compound	space group	functional	magnetization M [μ_B/atom]
AlZrV2O6	R3	DFT-r2SCAN	0.00